C32H34Cl4O6W2 in P-1 was studied in r²SCAN+rVV10, where its average QTAIM charge of H equals 0.03 e and its average QTAIM charge of C equals 0.11 e.

Within DFT-r2SCAN, Ta3TiSe6 in P6322 is found to have an average QTAIM charge of Ti of 1.52 e, an average QTAIM charge of Ta of 1.44 e and an average QTAIM charge of Se of -0.98 e.

Ni3Mn2VP6O24 in P1 was studied in r²SCAN+U, where its average QTAIM charge of Ni equals 1.51 e, its average QTAIM charge of Mn equals 1.92 e, its average QTAIM charge of V equals 2.43 e, its average QTAIM charge of P equals 3.88 e and its average QTAIM charge of O equals -1.42 e.

Within r²SCAN+rVV10, RuLa2C in Immm is found to have an average QTAIM charge of La of 1.09 e, an average QTAIM charge of Ru of -0.69 e and an average QTAIM charge of C of -1.48 e.

CeNa3Sb2Te6 in C2/m was studied in r²SCAN+rVV10, where its average QTAIM charge of Na equals 0.85 e, its average QTAIM charge of Ce equals 1.69 e, its average QTAIM charge of Sb equals 0.74 e and its average QTAIM charge of Te equals -0.95 e.

Within DFT-r2SCAN, Ti5Zr in C2/c is found to have an average QTAIM charge of Zr of -0.40 e.

RuMn3Nb2 in C2 was studied in DFT-r2SCAN, where its average QTAIM charge of Nb equals 0.81 e, its average QTAIM charge of Mn equals -0.07 e and its average QTAIM charge of Ru equals -1.41 e.

C12H14Cl2Te in P-1 was studied in r²SCAN+rVV10, where its average QTAIM charge of C equals -0.06 e and its average QTAIM charge of H equals 0.02 e.

Within DFT-r2SCAN, Pd8Ni2Fe in C2/m is found to have an average QTAIM charge of Fe of 0.86 e, an average QTAIM charge of Ni of 0.35 e and an average QTAIM charge of Pd of -0.20 e.

C13H9NO3 in P-1 was studied in r²SCAN+rVV10, where its average QTAIM charge of H equals 0.09 e.

Within DFT-r2SCAN, SnRu3Ta2 in Pmmm is found to have an average QTAIM charge of Ta of 1.28 e, an average QTAIM charge of Ru of -1.01 e and an average QTAIM charge of Sn of 0.46 e.

NiHg2Cs2Br8 in C2/m was studied in r²SCAN+U+rVV10, where its average QTAIM charge of Cs equals 0.84 e, its average QTAIM charge of Hg equals 0.71 e, its average QTAIM charge of Ni equals 1.02 e and its average QTAIM charge of Br equals -0.52 e.

KO2 in Immm was studied in DFT-r2SCAN, where its average QTAIM charge of K equals 0.88 e and its average QTAIM charge of O equals -0.44 e.

Within DFT-r2SCAN, V3MnNa3S8 in R-3m is found to have an average QTAIM charge of Na of 0.86 e, an average QTAIM charge of Mn of 1.36 e, an average QTAIM charge of V of 1.57 e and an average QTAIM charge of S of -1.08 e.

Within DFT-r2SCAN, Ca6PN2 in C2/m is found to have an average QTAIM charge of Ca of 1.22 e, an average QTAIM charge of P of -2.36 e and an average QTAIM charge of N of -2.13 e.

Within DFT-r2SCAN, Ti in Cmcm is found to have an average QTAIM charge of Ti of 0.00 e.

Within r²SCAN+rVV10, PuCeNa2Se4 in P2/m is found to have an average QTAIM charge of Na of 0.86 e, an average QTAIM charge of Ce of 1.80 e, an average QTAIM charge of Pu of 1.74 e and an average QTAIM charge of Se of -1.31 e.

NbHgCs2Br6 in R-3m was studied in r²SCAN+rVV10, where its average QTAIM charge of Cs equals 0.87 e, its average QTAIM charge of Hg equals 0.01 e, its average QTAIM charge of Nb equals 1.96 e and its average QTAIM charge of Br equals -0.62 e.

YMg4Ga2 in P42/mnm was studied in DFT-r2SCAN, where its average QTAIM charge of Mg equals 1.19 e.

Pd2MgSc3 in P4/mmm was studied in DFT-r2SCAN, where its average QTAIM charge of Mg equals -0.24 e.

Within DFT-r2SCAN, CrCo in Pm-3m is found to have an average QTAIM charge of Cr of 0.63 e and an average QTAIM charge of Co of -0.63 e.

Ti3Hf2Sc in P-62m was studied in DFT-r2SCAN, where its average QTAIM charge of Ti equals 0.21 e.

C11H8Br2 in P21 was studied in r²SCAN+rVV10, where its average QTAIM charge of C equals -0.03 e and its average QTAIM charge of H equals 0.08 e.

BiCeK2Te4 in P2/m was studied in r²SCAN+rVV10, where its average QTAIM charge of K equals 0.79 e, its average QTAIM charge of Ce equals 1.72 e, its average QTAIM charge of Bi equals 0.92 e and its average QTAIM charge of Te equals -1.05 e.